First-principles data

Calculations on a 2D form of LiNiI4 with DFT (PBE) yield a density of states within about 0.4 eV of the Fermi level of 0.796 states/eV per atom.
Calculations on LiIn3 (space group P63/mmc) with revPBE yield a formation energy of -0.13 eV/atom.
With DFT (PBEsol), we obtain for PtAgCuAl (space group Pmmm, #47) (+0.8% [010] uniaxial strain) a density of states within about 0.2 eV of the Fermi level of 0.375 states/eV per atom, a mean Fermi velocity of 7.023 10⁵ m/s, an energy relative to the unstrained cell of 0.098 meV/atom and a uniaxial stress, positive in tension of 0.312 GPa.
With DFT (PBEsol), we obtain for YMo4N5 (space group P4/mmm, #123) (-3% [001] uniaxial strain) a calculated band gap of 0.00 eV.
With r2SCAN meta-GGA, we obtain for Cd2ZnSSe2 (space group Cm, #8) (biaxially strained by +2% in the (100) plane) a volume of 26.0 Å³/atom.
With PET-OMat-S (machine-learned potential), we obtain for GaNb2AsS4 (space group P-3m1, #164) a formation energy of -0.71 eV/atom.
Calculations on ordered Na0.5Li0.5AgIn2S4 (space group C2, #5) (biaxially strained by +4.5% in the (001) plane) with CHGNet 0.3.0+D3(BJ) (machine-learned potential) yield a volume of 24.2 Å³/atom.
Calculations on Pt3Ni5Si8 (space group Cm, #8) with PET-OMat-S (machine-learned potential) yield a lowest optical phonon at the zone centre (negative if imaginary) of 77.23 cm⁻¹.